crystal	space group	case	theory	remark	result
the gas-phase ligand exchange CuI + SiH(CH3)3 → CuH + SiI(CH3)3	-	-	ωB97X-D3(BJ)	-	Cu–H internuclear separation for the new bond in the first-listed product 1.49 Å; Mayer bond index for the Cu-H bond formed in the first product 1.02; Hirshfeld atomic charge of copper in product 1 0.20 e; length of the newly formed Si–I bond in the second product 2.45 Å; Si-I Mayer BO (bond formed, product 2) 1.06; Hirshfeld (stockholder) charge on the second product's Si atom 0.35 e
aqueous conversion of [MoO2(C7H4O3)(OH)(H2O)]⁻ (distorted octahedral, singlet, ligand bound by 1 carboxyl O and 1 phenolic O) to [MoO2(C7H4O3)(OH)]⁻ (trigonal bipyramidal, singlet, ligand bound by 1 carboxyl O and 1 phenolic O)	-	balanced by liquid water; ligand, in any protonation state: salicylate	PBE0-D3(BJ)/SMD//B3LYP-D4 with no outer waters	not checked against measurements	ΔG° at 25 °C -8.6 kJ mol⁻¹
wurtzite GaN	P63mc	Fe on Ga's site next to interstitial F, net spin 4 μB at charge 0 and 5 μB at charge -1	DD-r2SCAN	the same atoms are lower as another defect; from an extrapolated curve; such barriers missed their lab check, and real ones can be far lower	classical barrier for hole capture at charge state -1 (configuration-coordinate diagram) 0.14 eV
Ba+W co-substituted ZrO2 with the tetragonal P42/nmc structure (cation-site fractions: 3.12% Ba, 3.12% W)	-	σ = 0, single SQS configuration, Zr30BaWO64	r2SCAN+rVV10	-	average Born effective charge of Ba 2.85 e; average Born effective charge of Zr 5.44 e; average Born effective charge of W 6.27 e; average Born effective charge of O -2.69 e
fluorinated α-Al2O3(0001), with 10.2 F per nm²	-	top Al atom (originally bonded to 3 F and 3 O) carrying 2 NH2 (the surface has 2 F fewer), in a rebuilt form of the surface, 1.37 nm² cell	r2SCAN+rVV10	the surface has many rebuilt forms, and lower ones may exist	Bader charge q of the aluminum atom 2.58 e; Q_Bader(ligands, total) -1.59 e; Δz(Al), outward positive 0.09 Å; shortest aluminum–surface bond length 1.76 Å; CN of Al to the surface (remaining bonds, excluding ligands) 4
rutile SnO2	P42/mnm	Ga on Sn's site next to interstitial H, charge +1, spin 1/2, about C1 symmetry, nucleus: Ga with 6 O at 1.88 to 2.25 Å, part of the defect, 2.25 Å from the atom with the most spin	DD-PBE0 on HSE06 geometries	-	⁶⁹Ga quadrupole coupling constant 21.1 MHz; local spin population from Voronoi analysis -0.005 electrons
amorphous In-Ga-Zn oxide (In:Ga:Zn = 5:1:6)	-	O atom (bonded to 2 In and 2 Zn; 2.96 Å from the defect) at an O vacancy holding two H (charge 0; as two H on metals; the missing O was bonded to 1 In and 2 Zn; nearest metals Zn at 1.9 Å, In at 2.1 Å, Zn at 2.1 Å, Zn at 2.8 Å and Zn at 3.0 Å)	LAK on r2SCAN geometries	such values missed their lab check; a learned potential made the glass; includes a lasting rearrangement of the glass	nuclear quadrupole coupling constant C_Q of ¹⁷O 3.84 MHz
initially bare Ag(111), after adsorbing 3.5 Br per nm²	-	reaction Br(g) → Br(surface), 0.86 nm² cell	rev-vdW-DF2//r2SCAN+rVV10	r2SCAN+rVV10 missed its lab check	average reaction energy from zero to this coverage -2.86 eV
tetragonal Hf2Si	I4/mcm	antisite disorder, chemical long-range order 0.74 on a scale from 0 for random to 1 for ordered	DFT-PBEsol	-	r.m.s. atomic displacement √⟨u²⟩ relative to the lattice sites 0.29 Å; peak principal strain w.r.t. the perfect crystal of equal volume, any cell, error up to 2 percentage points 1.4 %
adsorbed Nb cluster of size n = 4 on Ti(0001)	-	putative global minimum, unreacted with the surface	RPBE	the same calculation in r2SCAN+rVV10 missed its lab check; the slab's magnetism may be an artefact	energy per atom to break the cluster up completely into isolated adatoms on the surface 0.78 eV; detachment energy of one atom to an isolated adatom 0.97 eV; ΔE per atom relative to bulk metal 0.65 eV; binding energy per atom relative to free atoms (positive = bound) 5.74 eV; dissociation energy into adsorbed 2-atom and 2-atom clusters 1.15 eV
hydroxylated m-HfO2(-111), OH_t = 2.3 nm⁻² and OH_br = 2.3 nm⁻² (t = terminal, br = bridging)	-	reaction O-H* + InMe3 → O-InMe2* + CH4 (first ligand exchange), cell cross-section 1.31 nm² parallel to the surface	ωB97M-V//r2SCAN+rVV10	not checked against measurements	adsorption energy before reaction (negative if bound) -1.42 eV; ΔE_rxn from the separated reactants to the separated products -1.77 eV; reaction energy at the most stable site found, from separated reactants to separated products -2.19 eV; energy of reaction from isolated reactants to adsorbed products, before any product desorbs -2.08 eV; desorption energy E_des (gaseous product) 0.30 eV
Te-doped GaSb (F-43m, 6.25% of Sb sites substituted, 1.1×10²¹ cm⁻³)	-	host at its undoped r2SCAN+rVV10 lattice constants, with regularly spaced neutral dopants	DFT (r2SCAN)	not checked against measurements	Δ_SOC(E_F − E_C) for the undoped host with rigid bands at the same electron concentration n -0.006 eV
product complex of the gas-phase ligand exchange Ir(Me-amd)(CO)2 + Al(CH3)3 → Ir(CH3)(CO)2 + Al(Me-amd)(CH3)2	-	singlet; Me-amd: N,N'-dimethylacetamidinate	PBE0-D3(BJ)//ωB97X-D3(BJ)	not checked against measurements	ΔH(298 K) relative to separated reactants -171.9 kJ mol⁻¹
one Mn atom on free-standing pristine monolayer 1H-WSe2, at 2% biaxial tension	-	where it lands, in a periodic sheet of 81 atoms	HSE06+rVV10 on r2SCAN+rVV10 geometries	the spin state depends on the k-mesh	highest occupied molecular orbital (HOMO) energy with respect to the vacuum on the atom's side of the sheet -4.02 eV; LUMO energy relative to the vacuum level on the atom's side -3.73 eV
Si-C bond-breaking step in wet etching of low-k OSG (modeled by the Si(OH)3-CH3 cluster) by aqueous F⁻	-	no additional explicit waters, 1 M etchant, associative pathway	LC-ωPBE-D3(BJ)/SMD//B3LYP-D4	this method missed its lab check; B3LYP-D4 and ωB97M-V disagree, so the saddle may be misplaced; with so few waters the barrier may be far off	Gibbs free energy of activation ΔG‡ at 25 °C for the greatest climb from the reactants or any previously reached minimum 129.0 kJ mol⁻¹; base-10 logarithm of the per-bond Eyring rate in s⁻¹ at 25 °C and an etchant concentration of 1 mol L⁻¹ -9.8
reaction Ru(acac)2(CO)2* + O* → Ru(CH3C(O)CHC(CH2)O)(acac)(CO)2* + OH* on Ru(0001) precovered with 5.0 O per nm²	-	1.59 nm² cell, acac: acetylacetonate	r2SCAN+rVV10//rev-vdW-DF2	the same calculation in rev-vdW-DF2 missed its lab check on clean surfaces' barriers	ΔE‡ from the separately adsorbed reactants 1.11 eV
a single W adatom on Ir(111) under 1.5% of biaxial compression	-	-	RPBE	the same calculation in r2SCAN+rVV10 missed its lab check on metal adatoms	E_ads (vs. isolated atom, negative = bound) -5.911 eV
aqueous-phase F⁻ attack that cleaves the Si–N bond of the SiN_x model cluster Si(NH2)2(OH)-NHSiH3	-	2 additional explicit water molecules, 1 M etchant, associative mechanism	PBE0-D3(BJ)/SMD//B3LYP-D4	this method missed its lab check; in ωB97M-V/SMD it lies below a neighboring minimum, so is no barrier from that side	Gibbs free energy of TS3 (Si-N bond cleavage and H transfer) relative to the separated reactants at 25 °C 61.7 kJ mol⁻¹
H2 adsorbed on Mo(110) precovered with 12.5 NH per nm²	-	1.12 nm² cell	RPBE//rev-vdW-DF2	the same calculation in rev-vdW-DF2 missed its lab check on clean surfaces	E_ads (negative if bound) 0.01 eV
amorphous indium gallium oxide with an atomic In:Ga ratio of 1:5	-	Ga atom (bonded to 4 O at 1.81 to 1.98 Å), non-defective cell, melt-quench realization 3	HSE06 on r2SCAN geometries	such values missed their lab check; a learned potential made the glass	C_Q(⁷¹Ga) -25.4 MHz
reaction of InH(CH3)2 with H2 to form InH2(CH3) and CH4 in the gas phase	-	-	ωB97M-V//ωB97X-D3(BJ)	this method missed its lab check on activation energies	activation enthalpy at 298 K relative to the separated reactants on the singlet surface 143.4 kJ mol⁻¹
bare Ta(110)	-	ordered monolayer of the phosphonic acid C11H26NO3P (R-PO(OH)2 → RPO3H* + ½ H2, R = 11-aminoundecyl)	optB88-vdW on rev-vdW-DF2 geometries	not checked against measurements; a small difference, which magnifies errors	reaction energy ΔE_r per molecule inserted into the monolayer (from 3.72 to 4.35 molecules/nm², negative if downhill) -4.6 eV; reaction energy ΔE_r per molecule inserted into the monolayer (from 4.35 to 5.21 molecules/nm², negative if downhill) -4.0 eV
H interstitial in amorphous In-Sn-O (In:Sn = 9:1)	-	+1 charge state, OH with O bonded to In×3 (2.21/2.32/2.35 Å), d(H···O) = 1.75 Å to the next O	DFT (r2SCAN)	a learned potential made the glass; this method's wavenumbers just missed their lab check	O-H stretching frequency in the harmonic approximation 3254 1/cm; length of the O–H bond 0.988 Å; Bader charge of the hydrogen atom 0.60 e
beta-Si3N4	P63/m	B on Si's site next to Hf on Si's site, in its lowest form at each charge	hybrid DFT (HSE06)	the supercell may bias an open shell's anisotropy; not checked against measurements	change in defect formation energy at -1.5% volumetric strain under hydrostatic deformation, charge state 0 100 meV; change in defect formation energy at +1.5% volumetric strain under hydrostatic deformation, charge state 0 -104 meV; strain-induced shift in formation energy under -2% in-plane biaxial strain on (001), charge state q = 0 203 meV; strain-induced shift in formation energy under +2% in-plane biaxial strain on (001), charge state q = 0 -329 meV; formation energy at -1% strain under [100] uniaxial stress relative to the unstrained crystal, charge state 0, energetically most favourable orientation -22 meV; formation energy at +1% strain under [100] uniaxial stress relative to the unstrained crystal, charge state 0, energetically most favourable orientation -140 meV
pristine Cu(110)	-	ordered monolayer of the amine C8H19N (R-NH2 → RNH2*, R = octyl), molecules packed at 5.58 per nm², 1 to a cell	rev-vdW-DF2	-	tail gauche bond count 0 per cell; average number of bonds to the surface 1 per molecule; d(N_mol–Cu_surf) 2.10 Å
cubic Y2O3	Ia-3	Ni on Y's site, on the Y site with 6 O neighbours at a mean 2.28 Å, net spin 1 μB at charge -2 and 0 μB at charge -3, in a metastable form at charge -3	DD-r2SCAN	it has rearranged away from the named sites; the host itself traps this carrier about as well	(3−/2−) charge transition level above the VBM 6.63 eV; (3−/2−) charge transition level below the CBM 0.19 eV
the gas-phase reaction MoO2(acac)2 + SiH(NH2)3 → MoH(O)2(acac) + Si(NH2)3(OC(CH3)(CHC(O)(CH3)))	-	second reactant: a molecular model of a hydride on nitride; surface modeled: silicon nitride; acac: acetylacetonate	transition-state theory with Eckart tunneling on PW6B95-D3(BJ)//ωB97X-D3(BJ) (ωB97X-V for some structures)	not checked against measurements; part of the path wasn't followed, so the barrier may be higher	log10 k_HPL at 100 °C (k in cm³/molecule/s) -30.8; log10 k_HPL at 200 °C (k in cm³/molecule/s) -27.6; log10 k_HPL at 300 °C (k in cm³/molecule/s) -25.6; log10 k_HPL at 400 °C (k in cm³/molecule/s) -24.1
cubic ordered Ga0.75Al0.25P	P-43m	lithium atom occupying a gallium lattice site (Li(Ga)), alloy with an ordered atomic arrangement	DD-RSH-CAM	-	nearest-neighbour distance d_NN of Li (neighbour: P), charge 0 2.33 Å; displacement of Li from the lattice site in charge state 0 0.05 Å; nearest-neighbour distance d_NN of Li (neighbour: P), charge -1 2.34 Å; displacement of Li from the lattice site in charge state -1 0.02 Å; nearest-neighbour distance d_NN of Li (neighbour: P), charge -2 2.36 Å; displacement of Li from the lattice site in charge state -2 0.01 Å
reaction Rh(cod)(Cp)* → Rh(cyclo[CCHCHCHCH])(cod)* + H* on Rh(111) precovered with 7.6 CO per nm²	-	1.57 nm² cell, cod: 1,5-cyclooctadiene	RPBE//rev-vdW-DF2	any barrier to entering the layer is left out	apparent activation barrier, referenced to the gas-phase reactant 1.02 eV
a-In–Ga–Zn–O with cation ratio In:Ga:Zn = 2:3:1	-	O atom (bonded to 2 In and 1 Ga; 2.92 Å from the defect) at an O vacancy (charge 0; the missing O was bonded to 1 In, 2 Ga and 1 Zn; nearest metals In at 1.6 Å, Ga at 1.7 Å, Ga at 2.3 Å, Zn at 2.8 Å and Ga at 3.4 Å)	HSE06 on r2SCAN geometries	such values missed their lab check; a learned potential made the glass	nuclear quadrupole coupling constant C_Q of ¹⁷O 4.56 MHz
TiC	Fm-3m	O migration by the interstitial mechanism, at rest O takes a site of C and pushes that atom out, under 1 bar each of H2O and H2, as if the solution stayed dilute and no compound formed	r2SCAN+rVV10 + harmonic transition-state theory on rescaled r2SCAN geometries and vibrations	not checked against measurements; a lower path may have been missed	log₁₀ of the permeability Φ (atoms m⁻¹ s⁻¹) at 100 °C -52.7; log₁₀ of the permeability Φ (atoms m⁻¹ s⁻¹) at 400 °C -20.3; log₁₀ of the permeability Φ (atoms m⁻¹ s⁻¹) at 800 °C -5.2
an adlayer of CH on Al/Cu-terminated θ-CuAl2(101)	-	1.41 nm² cell	optB88-vdW//rev-vdW-DF2	not checked against measurements; the surface itself rearranges; may be far too high, as forms that rebuild the surface were set aside	average formation energy per adsorbate at a coverage of 8.5 nm⁻², relative to gas-phase CH4 and H2 1.51 eV; average formation energy per adsorbate at a coverage of 9.2 nm⁻², relative to gas-phase CH4 and H2 1.53 eV